At the WC level, TiAl2Cu2 (R-3m) (remark: doubtful: it includes the strain energy of another functional's geometry) shows a mixing energy relative to TiCu4 and TiAl4 in the I4/m structure of -27.40 meV/atom.